At the vdW-DF level, monoclinic AlGa<sub>3</sub>P<sub>2</sub>As<sub>2</sub> (Pm) shows an enthalpy of mixing ΔH<sub>mix</sub> from the Pmc21 end members Al<sub>2</sub>PAs and Ga<sub>2</sub>PAs of 1.312 meV/atom.